DFT results

Ni₂TiSiO₆ [P1̄]; r²SCAN+U; largest atomic magnetic moment 1.72 μ_B; energetic preference for ferromagnetism over the lowest-lying alternative ordering -2 meV per magnetic atom
Fe₂Ti₈O₁₉ [C2/m]; r²SCAN+U; largest atomic magnetic moment 3.88 μ_B; μ0M 0.00 T; energetic preference for ferromagnetism over the lowest-lying alternative ordering -127 meV per magnetic atom
Ni₂MnGa [I4/mmm]; PBEsol; largest atomic magnetic moment 3.11 μ_B; μ0M 1.01 T; magnitude of the spin polarization at the Fermi level 23 %; energetic preference for ferromagnetism over the lowest-lying alternative ordering 91 meV per magnetic atom [expt.: Ni2MnGa (14M martensite): saturation magnetisation 0.603 T (nominal composition); Ni2MnGa (tetragonal martensite): ordered moment 2.83 μB (for Mn, extrapolated to 0 K by fit, polarised neutron scattering)]
Zn₆Fe₁₀S₂₁ [P1]; r²SCAN; largest atomic magnetic moment 3.46 μ_B; μ0M 0.00 T; energetic preference for ferromagnetism over the lowest-lying alternative ordering -465 meV per magnetic atom
Mn₃AlAs₃ [C222₁]; r²SCAN+rVV10; largest atomic magnetic moment 4.14 μ_B; μ0M 0.40 T
Pt₂CrTiO₆ [Pm]; r²SCAN+U; largest atomic magnetic moment 2.39 μ_B; μ0M 0.00 T; magnitude of the spin polarization at the Fermi level 2 %; energetic preference for ferromagnetism over the lowest-lying alternative ordering -14 meV per magnetic atom
Li₂Y₂FeS₅ [C2/m]; r²SCAN; largest atomic magnetic moment 3.53 μ_B; μ0M 0.00 T; energetic preference for ferromagnetism over the lowest-lying alternative ordering -51 meV per magnetic atom
MoNi₄P [C2/m]; r²SCAN; largest atomic magnetic moment 0.64 μ_B; μ0M 0.00 T; magnitude of the spin polarization at the Fermi level 0.00 %; energetic preference for ferromagnetism over the lowest-lying alternative ordering -14 meV per magnetic atom
FeCrN₂ [I4̄2d]; r²SCAN; largest atomic magnetic moment 3.26 μ_B; μ0M 0.54 T; magnitude of the spin polarization at the Fermi level 100 %; energetic preference for ferromagnetism over the lowest-lying alternative ordering -267 meV per magnetic atom
CuMgCoO₃ [Cm]; r²SCAN+U; largest atomic magnetic moment 2.57 μ_B; μ0M 0.40 T; energetic preference for ferromagnetism over the lowest-lying alternative ordering -51 meV per magnetic atom
Ba₃V₄Ag₃ [Cmcm]; r²SCAN; largest atomic magnetic moment 1.97 μ_B; μ0M 0.00 T; magnitude of the spin polarization at the Fermi level 7 %
La₂Mo₂O₇ [I4₁/a]; r²SCAN+U; largest atomic magnetic moment 1.18 μ_B; μ0M 0.31 T; energetic preference for ferromagnetism over the lowest-lying alternative ordering 17 meV per magnetic atom